Calculations on the oxidative addition reaction RhH(CO)₃ + CH₃OH → RhH₂(CH₃O)(CO)₃ in the gas phase with CCSD(T)//ωB97X-D3(BJ) (remark: the same calculation in ωB97M-V missed its lab check on transition metals' reaction enthalpies) yield a reaction enthalpy at 298 K of 67.9 kJ/mol. With r2SCAN + T-matrix, we obtain for the Asᵢ defect in zinc-blende boron phosphide (F4̄3m) (q = +1) (remark: not checked against measurements) a lowest resonant phonon-scattering frequency (sharp or broad, from the scattering phase shifts) of 2.8 THz. With rev-vdW-DF2, we obtain for the band of the twist of CH2 bonded to two C (mixed with the twist of CH2 bonded to C and Si; one mode per cell) at the reacting site before the step O-H* + O-Si(nPr)Cl2* → (O)2Si(nPr)Cl* + HCl (earlier: Si(nPr)Cl3 binds at O-H and loses Cl as HCl) on SiO₂ (amorphous, surface OH: 4.1 nm⁻²) (supercell cross-section 1.5 nm²) (remark: such values missed their lab check in r2SCAN+rVV10; one small patch, and a learned potential made the glass) a harmonic wavenumber of 1285 cm-1. Calculations on the recoil ejection of Zr from the surface of (1̄11) facet of monoclinic ZrO₂, bare before replacement of O by 2 F at 3.0 nm⁻² (outward kick perpendicular to the surface on the Zr atom (4 Zr-O plus 3 Zr-F surface bonds, 1.76 Å below the top atom), 1.33 nm² supercell at 0 K, one trajectory after 20.15 eV recoil) with r2SCAN molecular dynamics yield a gain in potential energy (at 8.31 fs) of 1.89 eV, a gain in potential energy (at 17.41 fs) of 4.82 eV, a gain in potential energy (at 25.9 fs) of 6.63 eV, a gain in potential energy (at 37.77 fs) of 8.77 eV, a gain in potential energy (at 54.16 fs) of 11.43 eV and a gain in potential energy (at 77.91 fs) of 12.03 eV. With r2SCAN on r2SCAN+rVV10 geometries, we obtain for intact adsorbed HexSH on OH-terminated anatase TiO₂(001) (4.7 terminal OH nm⁻²) (surface coverage 0.78 nm⁻²) (remark: the real surface's full reconstruction is left out) a shift of the vacuum level by the adsorbate (relative to the adsorbate-free surface) of -0.58 eV. Calculations on the reaction CH2CCHC* → CH2C* + CHC* on Ir(111) precovered with 3.9 C per nm² (1.03 nm² cell) with harmonic transition-state theory on rev-vdW-DF2 (remark: this method missed its lab check on clean surfaces' barriers; the layer rearranges into a higher form than its reference, and a lower one may exist; the search may have missed a lower arrangement of the layer) yield a log10 of the forward rate constant in s⁻¹ (200 °C) of -2.9, a log10 of the forward rate constant in s⁻¹ (300 °C) of 0.0, a log10 of the forward rate constant in s⁻¹ (400 °C) of 2.1 and a log10 of the backward rate constant in s⁻¹ (300 °C, per site at unit coverages) of 4.1. Calculations on Mg_In at the In core of the 90° Shockley partial dislocation in cubic InP (indium phosphide) (F4̄3m) (Burgers vector 1/6⟨112⟩, line along ⟨110⟩, glide plane (111), core structure: glide set, with the double-period reconstruction, one defect per 16.7 Å of line) with HSE06 on r2SCAN geometries (remark: the same calculation in r2SCAN missed its lab check in Si; includes the potential of a charged line, which depends on the cell) yield a binding energy to the dislocation (positive if they attract, Fermi level 0.82 eV above the valence band) of 0.60 eV and a binding energy to the dislocation (positive if they attract, Fermi level 1.35 eV above the valence band) of 0.00 eV. With r²SCAN, we obtain for cubic SiC (silicon carbide) (F4̄3m) (triaxial tension, σ1 = σ2 = σ3) a hydrostatic tensile stress (at 0.8% mean linear strain) of 5.18 GPa, a hydrostatic tensile stress (at 2% mean linear strain) of 12.0 GPa, a hydrostatic tensile stress (at 4% mean linear strain) of 21.2 GPa, a hydrostatic tensile stress (at 6% mean linear strain) of 28.1 GPa, a hydrostatic tensile stress (at 8% mean linear strain) of 33.0 GPa and a hydrostatic tensile stress (at 10% mean linear strain) of 36.5 GPa. With G0W0@ωB97X-D3(BJ)//ωB97X-D3(BJ), we obtain for gaseous TaCl2(OEt) (name: dichloro(ethoxo)tantalum) (remark: not checked against measurements; spin-contaminated) a binding energy of occupied level 13 (counted from the highest, with levels of like energy grouped) of 21.3 eV, a binding energy of occupied level 14 (counted from the highest, with levels of like energy grouped) of 24.8 eV, a binding energy of occupied level 15 (counted from the highest, with levels of like energy grouped) of 24.8 eV and a binding energy of occupied level 16 (counted from the highest, with levels of like energy grouped) of 31.4 eV. Calculations on the band of the C-H stretch of CH3 bonded to N (the 4th highest in wavenumber of 7 such; 5 modes per cell) at the reacting site after the step Ta(NMe2)5 → Ta(NMe2)4* + NMe2* on bare Ru(0001) surface (supercell cross-section 1.0 nm²) with GGA-PBEsol (remark: not checked against measurements; another conformer than in r2SCAN+rVV10; the product may have lower forms) yield an infrared intensity (per cell, field normal to the surface) of 54 km/mol. Calculations on the breaking of the Si-Si bond by HF in aqueous solution (SiGe modeled as the cluster SiF₃-Si(SiH₃)(GeH₃)₂) (3 additional explicit water molecules, 1 M etchant, associative mechanism) with r2SCAN-D4/SMD//B3LYP-D4 (remark: this method missed its lab check) yield a Gibbs energy of the reactant complex relative to the separated reactants (25 °C) of 26.2 kJ/mol, a Gibbs energy of the first intermediate relative to the separated reactants (adduct, 25 °C) of 4.9 kJ/mol, a Gibbs energy of the second transition state relative to the separated reactants (Si-Si breaks, 25 °C) of 77.1 kJ/mol, a Gibbs energy of the second intermediate relative to the separated reactants (with the bond broken and a new group on the center, 25 °C) of 64.0 kJ/mol, a Gibbs energy of the third transition state relative to the separated reactants (Si-O forms and H transfer, 25 °C) of 61.5 kJ/mol and a Gibbs energy of the product complex relative to the separated reactants (25 °C) of -82.7 kJ/mol. With r²SCAN, we obtain for V(Ge)-P(Ge) in alpha-quartz germanium dioxide (charge -1, C1 symmetry, local vibrational mode: the 3rd highest of 6 found about its light atoms, in a phonon gap) (remark: its lab check passed, but had no case like this; further local modes may be missing) a harmonic wavenumber of 680 cm-1. Calculations on a C atom (bonded to 3 H and O; one of 4 alike) of intact adsorbed Ti(OMe)4 on pristine Rh(111) (surface coverage 1.01 nm⁻²) with PBEsol ΔSCF on r2SCAN+rVV10 geometries (remark: its lab check passed, but had no case like this) yield a core-level C 1s binding energy (from the Fermi level, calibrated to one measured line) of 285.34 eV. With TASK, we obtain for Hf_Zn near the a-HfO₂/a-InGaZn₄O₇ interface (d = 4.1 Å from interface 1 into a-InGaZn₄O₇, local coordination 4 × O) (remark: one site in one model; shallow levels aren't counted) a stable charge across the gap of amorphous InGaZn4O7 of 2 e. Calculations on F on O's site in amorphous In-Ga-Zn oxide (In:Ga:Zn = 1:1:2) (at an O site originally bonded to Zn at 1.93 Å, Zn at 2.01 Å, In at 2.08 Å, Zn at 2.11 Å) with DD-PBE0 (remark: a learned potential made the glass; not checked against measurements; one site in one model; one of its charges may have a lower form; includes a lasting rearrangement of the glass) yield a transition level below conduction band (+1/-1) of 0.06 eV. With PW6B95-D3(BJ)//ωB97X-D3(BJ), we obtain for the ligand-exchange pathway from GeCl₂(CH₃)₂ + Al(CH₃)₃ to GeCl(CH₃)₃ + Al(CH₃)₂Cl in the gas phase (remark: not checked against measurements) a reaction enthalpy at 298 K of -82.0 kJ/mol. Calculations on aluminum substituting for cobalt at the coincidence interface between Si-terminated CoSi₂(111) and Si-terminated 3C-SiC(111) (one solute per 1.10 nm² of interface, lattice-matched at 9:13 surface cells with a 13.9° twist, mismatch strain of 1.5% and 1.5% taken up by SiC) with RPBE (remark: the same calculation in r2SCAN missed its lab check; an idealized interface, with no sites tried inside the SiC) yield a Rice-Wang change in the work of separation per solute atom (negative if embrittling) (solute on the CoSi2 fracture surface) of -0.83 eV. With r2SCAN+rVV10, we obtain for GaMe3 adsorbed on bare Nb(110) (coverage 0.81 per nm², reacted: split into GaCH3 (on Nb) and 2 × CH3 (on Nb), 2 Ga-C bonds opened) (remark: this method missed its lab check; other products may be lower) a reactive adsorption energy from the gas (negative if exothermic) of -3.67 eV. With r2SCAN+rVV10, we obtain for Ni-doped Cu(111)/bilayer graphene coincidence interface (lowest-energy site, 1 solute per 0.66 nm², 12:13 surface-cell match, 16.1° rotation, graphene strained -1.5% and -1.5%) (remark: an idealized interface, with no sites tried inside the graphene) a shortest Ni-Cu distance from the solute of 2.47 Å, a Bader charge of the Ni solute of -0.06 e and a Voronoi volume of the Ni solute of 11.0 Å³. With ωB97X-D3(BJ), we obtain for the exit-channel complex of the protolysis RhClI₂(g) + HI(g) → RhI₃(g) + HCl(g) (multiplicity: singlet) a H-Cl distance (bond that the reaction forms) of 1.29 Å and a H-Cl Mayer bond order (bond that the reaction forms) of 0.91. With r2SCAN+rVV10, we obtain for the reaction Al-O + H2 → Al-H + H-O of one molecule with one Al-O bond in Zr₂Al₂O₇ in non-crystalline form (at one 1.81 Å bond of the attacked AlO5 unit, selected for low transition-state energy, the leaving O bound to 1 Al and 2 Zr at 101° and 125° from the bond) (remark: this method missed its lab check on reaction energies; a learned potential made the glass; other bonds change too; the search is unsure in glasses with a metal; the attacked bond doesn't fully break) a free energy of reaction (each gas at 1 bar, 25 °C) of 1.54 eV, a free energy of reaction (each gas at 1 bar, 400 °C) of 2.05 eV and a free energy of reaction (each gas at 1 bar, 900 °C) of 2.73 eV. Calculations on V_C near the nitrided SiO₂/4H-SiC interface on the polar faces (1.3 Å into the 4H-SiC from interface 1, the Si face, (0001), of 4H-SiC against nitrided SiO2, at a site bonded to 4 Si) with HSE06 (remark: one site in one model; this method missed its lab check) yield a transition level above valence band of amorphous SiO2 (-1/-2) of 5.67 eV and a transition level below conduction band of amorphous SiO2 (-1/-2) of 1.80 eV. With HSE06, we obtain for the Rh(Hf) defect in ordered Hf₀.₅Zr₀.₅O₂ (Cmmm) a zero phonon line (electron capture at charge 0) of 3.65 eV, a relaxation energy (electron capture at charge 0) of 0.85 eV, a mean phonon energy (electron capture at charge 0) of 80 meV, a lower bound on the Huang Rhys factor (electron capture at charge 0) of 10.5, a classical barrier to nonradiative capture (electron capture at charge 0) of 2.31 eV and an emission peak if radiative (electron capture at charge 0) of 2.80 eV. With HSE06 ΔSCF on r2SCAN+rVV10 geometries, we obtain for a surface Zn atom (bonded to 3 O, and to N of the adsorbate; 1.1 Å below the adsorbate-free surface's top heavy atom) beside the adsorbed product of the step O-Sn(NMe2)3* + H2O → O-Sn(NMe2)2(OH)* + HNMe2 (earlier: Sn(NMe2)4 binds at O-H and loses NMe2 as HNMe2) on hydroxylated (0001) surface of wurtzite ZnO with 5.6 bridging OH groups per nm² (surface coverage 0.92 nm⁻²) (remark: its lab check passed, but had no case like this; the slab has an unscreened polarization field; the slab's own field lowers the top's lines by roughly 0.2 eV against the substrate's; the product may have lower forms) a core-level Zn 2p3/2 binding-energy shift (relative to the substrate's own line) of 0.32 eV. With r2SCAN on r2SCAN+rVV10 geometries, we obtain for the reaction Ta-O + CH3OH → Ta-OCH3 + H-O of one molecule with one Ta-O bond in Ta₂O₅ in non-crystalline form (on average for 3 bonds taken as representative) (remark: the same calculation in r2SCAN+rVV10 missed its lab check on reaction energies; a learned potential made the glass; the search is unsure in glasses with a metal; at some sites the attacked bond doesn't fully break; at some sites it includes a lasting rearrangement of the glass) a reaction energy (from the free gas and the empty glass, negative if favourable) of 1.67 eV. Calculations on HCl adsorbed on Ru/Si-terminated CsCl-type RuSi(110) precovered with 6.2 P per nm² (0.97 nm² cell) with rev-vdW-DF2 yield a net Bader charge on the adsorbate of -0.05 e, a work function change on adsorption of 0.17 eV and a highest harmonic wavenumber of the adsorbate of 2516 cm-1. With transition-state theory on rev-vdW-DF2//r2SCAN+rVV10, we obtain for the reaction Si3H8(g) + H* → SiH3* + Si2H6(g) (exchange with a surface group; the molecule's Si atom gives one of its own H atoms to the leaving group, and takes the surface's) at a surface Si atom on hydrogen-passivated silicon (001) 2×1 surface at +1.5% strain parallel to the surface (periodic surface cell, 2.44 nm²) (remark: not checked against measurements) a log10 of the rate of crossing the barrier in s⁻¹ (from the gas at 1 Torr, per free site, 400 °C) of -8.7, a log10 of the rate of crossing the barrier in s⁻¹ (from the gas at 1 Torr, per free site, 600 °C) of -6.3, a log10 of the rate of crossing the barrier in s⁻¹ (from the gas at 1 Torr, per free site, 800 °C) of -4.7, a log10 of the rate of crossing the barrier in s⁻¹ (from the gas at 1 Torr, per free site, 1000 °C) of -3.6, a log10 of the rate constant of crossing the barrier in s⁻¹ (from the adsorbed state, 400 °C) of 0.1 and a log10 of the rate constant of crossing the barrier in s⁻¹ (from the adsorbed state, 600 °C) of 3.1. Calculations on the Gd(Zn) defect in tetragonal ordered Mg₀.₅Zn₀.₅Se (P4̄m2) (ordered alloy) with r2SCAN+rVV10 yield a Bader charge of the Gd atom (defect charge +1) of 1.85 e. Calculations on a Ga atom (neighbours O at 1.93, 1.94, 1.95 and 2.14 Å; H at 1.59 Å; nearest metal Zn at 2.88 Å; 1.59 Å from the defect) at an O vacancy holding one H (charge -1; as H on metal; the missing O was bonded to 1 In, 1 Ga and 1 Zn; nearest metals In at 1.6 Å, Zn at 1.9 Å, Ga at 2.1 Å, Ga at 3.1 Å and Ga at 3.3 Å) in amorphous InGaZnO_x (In/Ga/Zn molar ratio 1/2/1) with LAK on r2SCAN geometries (remark: such values missed their lab check; a learned potential made the glass; it may ionize in a larger cell; metals trap two of the electrons, and in HSE06 such forms are almost never as stable as charge +1; includes a lasting rearrangement of the glass) yield a quadrupole coupling C_Q of ⁷¹Ga of -12.0 MHz and a field-gradient asymmetry η of 0.72. Calculations on the reaction PH3(g) → PH2* + H* (dissociative adsorption; PH2 goes to the Al atom and H to the N atom) at two bonded surface atoms (bare Al and bare N) on clean (112̄0)-oriented AlN surface (slab area 1.07 nm² per cell) with HSE06-D3(BJ)//r2SCAN+rVV10 (remark: its k-points omit Γ, so the gap may be too wide) yield a theoretical gap of the thin slab with its surface states (before the step) of 4.75 eV, a highest occupied level of the slab (before the step, relative to vacuum) of -6.55 eV, a lowest unoccupied level of the slab (before the step, relative to vacuum) of -1.80 eV, a theoretical gap of the thin slab with its surface states (at the transition state) of 4.33 eV and a theoretical gap of the thin slab with its surface states (with the products adsorbed) of 3.50 eV. Calculations on the Mo₅Si₃ film grown by thermal ALD from sequential Mo(CO)₆ and SiH₃N(CH₃)₂ exposures, in that order, on Si-terminated Mo₅Si₃(110) (doses: 10 Pa for 2 s then 100 Pa for 10 s, with 5 s purges) with a mean-field microkinetic model on RPBE//rev-vdW-DF2 (worse than guessing on published processes) (remark: this model missed its lab check; growth from the precursor alone may be false; the model has no sink for the precursor's carbon, so any that stays limits growth; saturation is unsure, as dense layers rebuild the surface; no growth of Mo5Si3; that may be false, as this functional puts deposition too far uphill) yield a net Mo growth per cycle (100 °C) of 0.00 atoms/nm², a net Si growth per cycle (100 °C) of 0.00 atoms/nm², a net Mo growth per cycle (200 °C) of 0.00 atoms/nm², a net Si growth per cycle (200 °C) of 0.00 atoms/nm², a net Mo growth per cycle (300 °C) of 0.00 atoms/nm² and a net Si growth per cycle (300 °C) of 0.00 atoms/nm². With ωB97X-D3(BJ), we obtain for an intermediate of the gas-phase reaction Ru(C2H5)Cp(CO)2 + Si(OH)(CH3)(OSiH3)2 → Ru(OSi(CH3)(OSiH3)2)Cp(CO)2 + C2H6 (singlet, in which the incoming O or N is bound to a CO's carbon, off the path; second reactant: a molecular model of a silanol beside a methyl; surface modeled: a low-k organosilicate) an entropy at 298 K and 1 bar relative to the separated reactants of -215.8 J/(mol K), a Ru-H distance (additional bond between the two reactants) of 1.85 Å, a Ru-H Mayer bond order (additional bond between the two reactants) of 0.20, a C-O distance (additional bond between the two reactants) of 1.38 Å, a C-O Mayer bond order (additional bond between the two reactants) of 0.84 and a total Hirshfeld charge on the first reactant's atoms of 0.17 e.